First-principles data

Q: What does rev-vdW-DF2 give for TiBr4 on unpassivated, bare Ru(0001) (molecularly adsorbed at 0.99 per nm²) (remark: the same calculation in r2SCAN+rVV10 missed its lab check; partly dissociated, with a bond stretched by over 18%)?
A: The binding energy to the surface (negative if bound) is -3.90 eV.

Task: estimate the r2SCAN molecular dynamics result for a primary As recoil in cubic gallium monoarsenide (F-43m, cubic) (primary knock-on atom with 4 bonds to gallium, 0 K simulation cell of 144 atoms, launched roughly 3° off [111] and 68° from head-on toward a bonded neighbor, launch line passing 2.1 Å from the gallium atom 4.2 Å ahead) (remark: not checked against measurements).
Answer: total formation energy of the relaxed defects left by a recoil of 11.9 eV 6.80 eV

Q: What does HSE06 on r2SCAN geometries give for an O atom (neighbours Ga at 1.81 Å (which has 3 O), Zn at 1.89 Å (4 O), Zn at 1.97 Å (5 O); 2.59 Å from the defect) at an O vacancy (charge +1; the missing O was bonded to 1 In, 1 Ga and 1 Zn; nearest metals Ga at 1.9 Å, In at 2.1 Å, Zn at 2.7 Å, Zn at 2.8 Å and Zn at 3.4 Å) in low-density amorphous InGaZnO4 (5.53 g/cm³) (remark: not checked against measurements; a learned potential made the glass; it may ionize in a larger cell; this form is never the stable one in HSE06)?
A: The isotropic ¹⁷O hyperfine constant a_iso is -67.5 MHz, the smallest-magnitude principal component of the oxygen-17 hyperfine interaction is -56.9 MHz, the oxygen-17 principal hyperfine parameter A of intermediate magnitude is -57.5 MHz and the largest-magnitude ¹⁷O A-tensor principal component is -88.3 MHz.

Task: estimate the DD-r2SCAN result for H_i–Zr_Hf in baddeleyite-type hafnium(IV) oxide (spin-polarized, total moment 0 μB at charge state +1 and 1 μB at charge state 0) (remark: one charge is never the lowest (negative U); such values missed their lab check).
Answer: reorganisation energy λ for q = +1, starting at the q = 0 equilibrium geometry 1.01 eV, Huang–Rhys factor on the q = +1 potential energy surface, starting from the q = 0 structure 21, effective mode energy in charge state +1, one-dimensional +1/0 configuration coordinate 41 meV and effective mode energy in charge state 0, one-dimensional +1/0 configuration coordinate 38 meV

Task: estimate the r2SCAN+rVV10//rev-vdW-DF2 result for the reaction Mo(N(CH3)2)4* → Mo(N(CH3)2)3* + N(CH3)2* on Mo(110) precovered with 24.0 B per nm² (surface cell area 1.75 nm²) (remark: the same calculation in rev-vdW-DF2 missed its lab check on clean surfaces' barriers; the saddle has no imaginary mode on a rigid slab; the surface itself rearranges; the search may have missed a lower arrangement of the layer).
Answer: transition-state energy relative to the adsorbed reactant 0.07 eV and transition-state level on the energy profile, with the gas-phase reactant as zero -4.35 eV

Task: estimate the r2SCAN result for polar orthorhombic (Pca21) HfO2 with Gd on 6.25% of the cation sites and compensating vacancies on 1.56% of the O sites ((111) film at 0% biaxial strain, one quasi-random Hf30Gd2O63 cell, single domain, axis 1 the long one and 3 along the polarization as counted from fluorite) (remark: not checked against measurements).
Answer: second-order elastic constant C44 90 GPa, second-order elastic constant C55 80 GPa and second-order elastic constant C66 119 GPa

Q: What does rev-vdW-DF2 give for a bilayer of WSSe (S-W-Se from the bottom) on WSe2 in AbA CaC stacking (sites lettered from the bottom, anions in capitals, strained to a common lattice) (remark: not checked against measurements)?
A: The electrostatic potential difference (vacuum above minus vacuum below) is 692.6 mV, the interlayer shear mode of rigid layers is 14.7 cm^-1 and the layer-breathing mode (LBM) frequency for rigid layers is 26.6 cm^-1.

Q: What does ωB97M-V//ωB97X-D3(BJ) give for H⁻ formation from gas-phase SiH2(NSi2H6)⁻ by neutral loss of SiH(NSi2H6) (remark: not checked against measurements)?
A: The dissociation energy D_0 is 3.24 eV.

Q: What does r2SCAN give for an O atom (bonded to 2 In and 2 Ga; 3.66 Å from the defect) at an O vacancy (charge +2; the missing O was bonded to 1 In and 2 Ga; nearest metals Ga at 2.1 Å, In at 2.1 Å, Ga at 2.2 Å, Ga at 2.6 Å and Ga at 3.4 Å) in amorphous In-Ga oxide (In:Ga = 1:2) (remark: such values missed their lab check; a learned potential made the glass; includes a lasting rearrangement of the glass)?
A: The electric quadrupole coupling constant C_Q of the O-17 nucleus is -1.37 MHz and the quadrupolar asymmetry parameter ηQ is 0.85.

Task: estimate the r2SCAN+rVV10 result for one N2 molecule in low-density amorphous SiO2 (remark: not checked against measurements; the glass is a bond-switching model; in some cells one of the path's saddles is unconfirmed, so the barrier may be too low, or the top is approximate, as no saddle converged, or what the saddle joins is unconfirmed, or the barrier is only a lower bound for its path).
Answer: gas permeation barrier, taken as the maximum insertion energy along the easiest path through the glass with respect to the free gas (median of 5 supercells) -0.08 eV, E_perm incl. ZPE (top of easiest path through the glass vs. free gas, median of 5 cells) -0.06 eV, median diffusion barrier over 5 cells (highest point on the lowest-barrier path through the glass, relative to the lowest-energy site) 0.19 eV and diffusion barrier including zero-point energy, from the lowest-energy site to the top of the easiest path through the glass (median over 5 cells) 0.20 eV

Task: estimate the r2SCAN result for an O atom (bonded to 2 In and 1 Ga at 1.84 to 2.29 Å) in amorphous In-Ga-Zn oxide (In:Ga:Zn = 5:1:3) (defect-free, quenched sample 1) (remark: such values missed their lab check; a learned potential made the glass).
Answer: electric quadrupole coupling constant C_Q of the O-17 nucleus -3.11 MHz and quadrupolar asymmetry parameter ηQ 0.72

Q: What does r2SCAN + T-matrix and Boltzmann transport give for an Y_Ga center in beta-gallium sesquioxide (C2/m, monoclinic) (charge-neutral defects at octahedral gallium sites, mean over crystal directions) (remark: this method missed its lab check)?
A: The κph (T = 300 K, n_def = 1 × 10¹⁷ cm⁻³) is 18.7 W/(m·K), the κph (T = 300 K, n_def = 1 × 10¹⁸ cm⁻³) is 18.7 W/(m·K), the κL at room temperature with 1 × 10¹⁹ defects/cm³ is 18.1 W/(m·K), the lattice thermal conductivity at room temperature for a defect concentration of 1 × 10²⁰ cm⁻³ is 15.2 W/(m·K) and the 300 K lattice thermal conductivity at a defect density of 1E21 cm-3 is 9.02 W/(m·K).

Task: estimate the PBEsol result for v_Al–Mo_Al in fcc aluminium (in the most stable geometry along its diffusion pathway) (remark: this method missed its lab check).
Answer: minimum principal component of the elastic dipole tensor (positive = expansive) -6.2 eV, intermediate eigenvalue of the elastic dipole tensor (positive for lattice expansion) -5.3 eV and largest eigenvalue of the defect force-dipole tensor (positive when the defect expands the lattice) -5.3 eV

Task: estimate the HSE06 on r2SCAN geometries result for an H atom (of a hydroxyl; nearest O at 0.981 and 2.03 Å; its O has Zn at 2.01 Å (which has 4 O), In at 2.14 Å (6 O), In at 2.54 Å (6 O)) at interstitial H (charge -1; as a hydroxyl; nearest metals Zn at 2.5 Å, In at 2.7 Å, Zn at 2.7 Å, In at 3.0 Å and Ga at 3.1 Å) in amorphous In-Ga-Zn-O (In:Ga:Zn = 2:2:1) (remark: such values missed their lab check, which had only other elements; a learned potential made the glass; metals trap two of the electrons, and in HSE06 such forms are almost never as stable as charge +1).
Answer: C_Q (e²qQ/h) of ²H 0.249 MHz and quadrupolar asymmetry parameter ηQ 0.04

Task: estimate the r2SCAN result for an unsupported 3.98-nm-thick nanosheet with (0001) faces, made of hexagonal molybdenum monophosphide (P-6m2, hexagonal) (thickness 25 atomic layers, two Mo-terminated surfaces, T = 300 K, I ∥ [1-100]) (remark: not checked against measurements).
Answer: width-normalised Sharvin conductance GSh/W 29.1 G₀/nm, ballistic conductance per unit area 0.567 ×10¹⁵ S/m², (G_bal/A)/(G_bal/A)_bulk 0.955 and σ/σ_bulk in the constant relaxation time approximation with τ = τ_bulk 0.732

Task: estimate the PBEsol + Landauer transport result for the Σ7 (21-30)[0001] symmetric tilt grain boundary in hcp Zr (remark: the same calculation in r2SCAN missed its lab check; a lower structure may exist; may depend on the cell's size).
Answer: specific resistance 2.26 fΩ m², average reflection probability R 53.7 % and Landauer–Büttiker conductance per unit area 0.2382 ×10¹⁵ S/m²

Task: estimate the DD-PBE0 result for one added water molecule (whole or as two hydroxyls) in amorphous Ga-Zn oxide (Ga:Zn = 1:1) (at a site beside a void where it rests at charge 0 as two hydroxyls, with O bonded to Ga at 1.88 Å, Ga at 1.98 Å, and O bonded to Ga at 2.00 Å, Ga at 2.14 Å, Ga at 2.20 Å) (remark: a learned potential made the glass; not checked against measurements, and a related check on crystals missed; one site in one model).
Answer: energy of the dissociated state (two OH groups) relative to the molecular state -0.13 eV

Q: What does RPBE//r2SCAN+rVV10 give for structurally rearranged OH-functionalized amorphous Al2O3 that has adsorbed 1.8 HF molecules per square nanometer (1.11 nm² surface cell) (remark: a rebuilt layer, which a real surface needn't reach; one patch of a glass that a learned potential made)?
A: The surface-modification-induced change in vacuum level relative to the electrostatic potential at the slab center is -0.02 eV.

Task: estimate the r2SCAN result for an In atom (bonded to 6 O; 3.21 Å from the defect) at interstitial H (charge -1; as H on metal; nearest metals In at 1.9 Å, In at 2.0 Å, In at 3.2 Å, In at 3.4 Å and In at 3.5 Å) in amorphous In-Ga-O with In:Ga = 3:1 (remark: such values missed their lab check, which had only other elements; a learned potential made the glass; usually not the lowest form at this charge).
Answer: ¹¹⁵In quadrupolar coupling constant C_Q -148 MHz and quadrupolar asymmetry parameter ηQ 0.77

Q: What does r2SCAN give for a Cu_i center in wurtzite indium mononitride?
A: The net atomic charge of Cu from Bader analysis, defect charge state +1 is 0.42 e.

Task: estimate the r2SCAN on r2SCAN+rVV10 geometries result for a freestanding (100)-oriented rutile TiO2 (P42/mnm) film 8 cation layers thick (adsorbate-free) (remark: not checked against measurements; these methods wrongly put other TiO2 phases below rutile).
Answer: E − E_bulk(rutile, P42/mnm) 194.9 meV per cation

Q: What does HSE06 ΔSCF give for an In atom (bonded to 4 O at 2.03 to 2.49 Å and 1 N at 2.09 Å; bonded to the added N; at the interface) at an O vacancy with added N (charge -1; 0.9 Å into the amorphous InGaZnO4 from the interface) in a stack of a-SiO2/a-InGaZnO4 stack (remark: atoms' shifts narrowly missed their lab check; one small model of the interface)?
A: The In 3d core-level shift with respect to the mean binding energy in the interior of a-InGaZnO4 without the defect is -0.88 eV.

Q: What does RPBE-D3//r2SCAN+rVV10 give for N2O adsorbed on Si(100)-(2×1), with one H on each dimer atom (coverage 0.85 per nm², reacted: split into N2 (unbound) and O (on Si), 1 N-O bond opened) (remark: not checked against measurements; other products may be lower)?
A: The reactive adsorption energy E_ads vs. gas-phase adsorbate (more negative = stronger binding) is -4.06 eV.

Task: estimate the transition-state theory on RPBE//r2SCAN+rVV10 result for the reaction NH3(g) → NH2* + H* (dissociative adsorption; NH2 goes to the Al atom and H to the N atom) at two bonded surface atoms (bare Al and bare N) on clean AlN (10-10) (1.23 nm² surface cell) (remark: r2SCAN+rVV10 missed its lab check on barriers).
Answer: log k (base 10, s⁻¹) referenced to the adsorbed state, T = 1100 °C 11.2, log k (base 10, s⁻¹) referenced to the adsorbed state, T = 1350 °C 11.6 and log k (base 10, s⁻¹) referenced to the adsorbed state, T = 1600 °C 11.8